Formula, System, Theory, Remark, Gibbs energy of the product complex relative to the separated reactants (25 °C) [kJ/mol]
aqueous cleavage of the Si-B bond of SiF3-BH3⁻ (a cluster model of boron-doped silicon) by F⁻, "1 M etchant, 3 more waters treated explicitly, associative channel", PBE0-D3(BJ)/SMD//B3LYP-D4, this method missed its lab check; continuum solvation is poor at so high a charge, -52.0
Si–C bond cleavage in the low-k organosilicate cluster model Si(OH)2F–CH3 by two HF molecules in aqueous solution, "extra explicit H2O: 3, etchant: 1 mol/L, preassociated, mechanism: associative", PBE0-D3(BJ)/SMD//B3LYP-D4, this method missed its lab check, -70.7
wet-etch step in which HF2⁻(aq) cleaves the Si-Si bond of Si(OH)3-Si(OH)3 (cluster model of Si), "1 M etchant, 3 more waters treated explicitly, associative channel", r2SCAN-D4/SMD//B3LYP-D4, this method missed its lab check, -151.2
the aqueous cleavage of the Ta-O bond of TaO(OH)2-OTaO(OH)2 (a cluster model of Ta2O5) by H3PO4, "no further explicit waters, etchant at 1 mol/L, a path on which the metal first binds the new group", ωB97M-V/SMD//B3LYP-D4, "this method missed its lab check; includes the metal's uptake of water; the metal may hold too few waters; forms with a further bridge, which can be much lower, were left out", -22.3
aqueous cleavage of the Si-N bond of Si(NH2)(OH)2-NH2 (a cluster model of silicon nitride) by the HO2⁻ anion with its O-O bond intact, "1 M etchant, 3 more waters treated explicitly, associative channel", ωB97M-V/SMD//B3LYP-D4, this method missed its lab check, -31.4
cleavage of the Si–Si bond in the Si cluster model Si(SiH3)(OH)2-SiH3 by aqueous OH⁻, "1 M etchant, 6 more waters treated explicitly, associative channel", ωB97M-V/C-PCM//B3LYP-D4, this method missed its lab check, -133.2
Si–Ge bond oxidation reaction between SiH(OH)2-GeH3 (cluster representation of SiGe) and the aqueous H2O2/HF system, "extra explicit H2O: 3, etchant: 1 M and preassociated, oxidation: multistep", LC-ωPBE-D3(BJ)/SMD//B3LYP-D4, this method missed its lab check, -460.8
wet-etch step in which aqueous F⁻ together with NH4⁺ breaks the Si-Ge bond of SiH2(GeH3)-GeH3 (cluster model for SiGe), "extra explicit H2O: 3, etchant: 1 mol/L, preassociated, mechanism: associative", ωB97M-V/C-PCM//B3LYP-D4, this method missed its lab check, -14.4
Sn-O bond breaking by HF2⁻(aq) in SnO2 modeled as a Sn(OH)3-OSn(OH)3 cluster, "2 extra explicit H2O, [etchant] = 1 M, incoming ligand coordinates to the metal first", ωB97M-V/C-PCM//B3LYP-D4, "this method missed its lab check; includes the metal's uptake of water; the metal may hold too few waters; forms with a further bridge, which can be much lower, were left out", -121.2
Sn-O bond breaking by OH⁻(aq) in SnO2 modeled as a Sn(OH)3-OSn(OH)3 cluster, "hydrolysis reaction, 6 additional explicit waters, etchant concentration 1 mol/L", ωB97M-V/C-PCM//B3LYP-D4, "this method missed its lab check; includes the metal's uptake of water; the metal may hold too few waters; forms with a further bridge, which can be much lower, were left out", -161.6
"aqueous-phase Si–N bond cleavage by H2O, assisted by H3PO4, at the SiF2-NH linkage of the ring SiF2NH(SiH2NH) (cluster model of silicon nitride)", "1 M etchant, 3 more waters treated explicitly, associative channel", ωB97M-V/C-PCM//B3LYP-D4, this method missed its lab check, -103.3
wet-etch step in which HF in water breaks the Ge-O bond of the GeO2 cluster model Ge(OH)3-OGe(OH)3, "1 M etchant, 6 more waters treated explicitly, associative channel", LC-ωPBE-D3(BJ)/SMD//B3LYP-D4, this method missed its lab check, 17.3
the aqueous oxidation of the Ge-H bond of GeH(GeH3)2-H (a cluster model of germanium) by Cl2, "3 further explicit waters, etchant at 1 mol/L, one-step oxidation", ωB97M-V/C-PCM//B3LYP-D4, this method missed its lab check, -262.1
aqueous cleavage of the Si-O bond of Si(OH)3-OAs(OH)2 (a cluster model of arsenic-doped oxide) by HF with HCl, "extra explicit H2O: 3, etchant: 1 mol/L, preassociated, mechanism: associative", LC-ωPBE-D3(BJ)/SMD//B3LYP-D4, this method missed its lab check, -7.7
aqueous oxidation of the Si-P bond of Si(OH)3-PH2 (a cluster model of phosphorus-doped silicon) by HO2⁻, "3 extra explicit H2O, [etchant] = 1 M, multistep oxidation pathway", ωB97M-V/SMD//B3LYP-D4, this method missed its lab check, -424.8
acid-promoted In-O bond hydrolysis of In(OH)2(H2O)-OSi(OH)3 by H3O⁺ in aqueous solution (cluster model of In silicate), "hydrolysis reaction, 3 additional explicit waters, etchant concentration 1 mol/L", ωB97M-V/SMD//B3LYP-D4, "this method missed its lab check; includes the metal's uptake of water; the metal may hold too few waters; forms with a further bridge, which can be much lower, were left out", -44.7
"aqueous cleavage of the Zn-O bond of Zn(OH)(H2O)2-OSn(OH)3 (a cluster model of an oxide of In, Ga, Zn or Sn, such as IGZO or ITO) by acid hydrolysis with H3O⁺", "hydrolysis reaction, 3 additional explicit waters, etchant concentration 1 mol/L", ωB97M-V/SMD//B3LYP-D4, "this method missed its lab check; includes the metal's uptake of water; the metal may hold too few waters; forms with a further bridge, which can be much lower, were left out", -113.6
reaction of H2O2 with YF2(H2O)–OY(OH)2(H2O) (model compound for Y2O3) in water that cleaves the Y–O linkage but not the reagent's O–O bond, "3 extra explicit H2O, [etchant] = 1 M, incoming ligand coordinates to the metal first", LC-ωPBE-D3(BJ)/SMD//B3LYP-D4, "this method missed its lab check; includes the metal's uptake of water; the metal may hold too few waters; forms with a further bridge, which can be much lower, were left out", -67.2
the aqueous cleavage of the Si-Si bond of SiH(OSiH3)(SiH3)-SiH3 (a cluster model of silicon's native oxide) by water (helped by NH3), "3 further explicit waters, etchant at 1 mol/L, associative path", ωB97M-V/C-PCM//B3LYP-D4, this method missed its lab check, -70.3
In-N bond breaking by HF2⁻(aq) in InN modeled as an In(OH)F(H2O)-NHIn(OH)2(H2O) cluster, "3 extra explicit H2O, [etchant] = 1 M, incoming ligand coordinates to the metal first", ωB97M-V/C-PCM//B3LYP-D4, "this method missed its lab check; includes the metal's uptake of water; the metal may hold too few waters; forms with a further bridge, which can be much lower, were left out", -101.1
the aqueous cleavage of the Si-Si bond of SiF3-Si(SiH3)2GeH3 (a cluster model of SiGe) by OH⁻, "3 further explicit waters, etchant at 1 mol/L, associative path", PBE0-D3(BJ)/SMD//B3LYP-D4, this method missed its lab check, -137.9
cleavage of the Si–Si bond in the Si cluster model Si(SiH3)2(OH)-SiH3 by aqueous OH⁻, "1 M etchant, 4 more waters treated explicitly, associative channel", ωB97M-V/C-PCM//B3LYP-D4, this method missed its lab check, -102.3
reaction of the SiGe model cluster Ge(OH)3-SiH3 with OH⁻ and N(CH3)4⁺ in water that breaks the Ge–Si bond, "extra explicit H2O: 3, etchant: 1 mol/L, preassociated, mechanism: associative", LC-ωPBE-D3(BJ)/SMD//B3LYP-D4, this method missed its lab check, -25.7
aqueous HF/H3PO4 etching of the Si–O bond of Si(OH)3-OB(OH)2 (borosilicate glass cluster model), "extra explicit H2O: 3, etchant: 1 mol/L, preassociated, mechanism: associative", ωB97M-V/C-PCM//B3LYP-D4, this method missed its lab check, -2.2
cleavage of the Si–O bond of SiH3-OH by F⁻ in water, "1 M etchant, 3 more waters treated explicitly, associative channel", ωB97M-V/C-PCM//B3LYP-D4, this method missed its lab check, 86.2
"Si-Si bond rupture of SiF2-Si under attack by F⁻ (with NH4⁺) in aqueous solution, on an edge of a ten-atom cage of silicon with H caps, as on a (100) face (cluster model)", "extra explicit H2O: 3, etchant: 1 mol/L, preassociated, mechanism: associative", LC-ωPBE-D3(BJ)/SMD//B3LYP-D4, this method missed its lab check, -91.8
the aqueous cleavage of the Si-N bond of Si(NH2)3-N(SiH3)2 (a cluster model of silicon nitride) by NH2O⁻, "3 further explicit waters, etchant at 1 mol/L, associative path", LC-ωPBE-D3(BJ)/SMD//B3LYP-D4, this method missed its lab check, -10.3